Crystal	Space group	Method	Atomic volume [Å³/atom]
BaSrZrO₄	C2/m	r²SCAN	16.1